{"compound": "ordered GaP0.8Sb0.2", "space_group": "#44", "system": "+1% biaxial strain parallel to (100)", "method": "DFT-LDA", "volume [Å³/atom]": 21.4}
{"compound": "AgCs2Cl", "space_group": "#160", "method": "r2SCAN meta-GGA", "mean electron effective mass [m_e]": 0.43}